Calculated properties

HISS+SOC run on ClCs4I4Tl [I4] (remark: doubtful: it includes the strain energy of another functional's geometry) finished: ΔH_mix relative to Cs4TlCl5 (I4) and Cs4TlI5 (I4) = 1.271 meV atom⁻¹